Task: estimate the r2SCAN meta-GGA result for Ti2Co4Ga3 (space group P-3m1).
Answer: ε_2 at 3 eV excluding the intraband (Drude) term 22 and ε_2 at 5 eV excluding the intraband (Drude) term 10

Q: What does r2SCAN meta-GGA give for orthorhombic Zr₅Ge₂As₂ (space group No. 64)?
A: The ε_2 at 0.5 eV excluding the intraband (Drude) term is 67, the ε_2 at 0.75 eV excluding the intraband (Drude) term is 48, the ε_2 at 1 eV excluding the intraband (Drude) term is 36, the ε_2 at 1.25 eV excluding the intraband (Drude) term is 28, the ε_2 at 1.5 eV excluding the intraband (Drude) term is 21 and the ε_2 at 2 eV excluding the intraband (Drude) term is 14.

Task: estimate the r2SCAN meta-GGA result for tetragonal La₂Rh₄ZnSn₃ (space group No. 115).
Answer: ε_2 at 3 eV excluding the intraband (Drude) term 8.6 and ε_2 at 5 eV excluding the intraband (Drude) term 6.0

Q: What does r2SCAN meta-GGA give for rhombohedral Sc₈As₃PSe₄ (space group No. 166)?
A: The ε_2 at 0.5 eV excluding the intraband (Drude) term is 3.0, the ε_2 at 0.75 eV excluding the intraband (Drude) term is 4.4, the ε_2 at 1 eV excluding the intraband (Drude) term is 6.2, the ε_2 at 1.25 eV excluding the intraband (Drude) term is 3.6, the ε_2 at 1.5 eV excluding the intraband (Drude) term is 2.8 and the ε_2 at 2 eV excluding the intraband (Drude) term is 5.1.